First-principles data

Mo₂TaZrS₈ (space group P-6m2), neutral antisite Mo on the S sublattice (Mo(S)) (site 2 of 4), 36-atom cell, from the pure elements
functional: HSE06 hybrid DFT
remark: doubtful: it includes the strain energy of another functional's geometry
E_f: 4.01 eV

Zn₃Mg₅O₈ (space group Pm), neutral O monovacancy (V(O)) (site 2 of 8), 32-atom cell, from the pure elements
functional: DFT (PBEsol)
E_f: 5.30 eV

Ir3PtAl4 (space group P4/mmm), neutral H interstitial, 32-atom cell, from the pure elements
functional: r2SCAN meta-GGA
E_f: 1.42 eV

Ga₅InP₆ (space group R3), neutral P self-interstitial (Pᵢ), 24-atom cell, from the pure elements
functional: HSE06 hybrid DFT
remark: doubtful: it includes the strain energy of another functional's geometry
E_f: 3.27 eV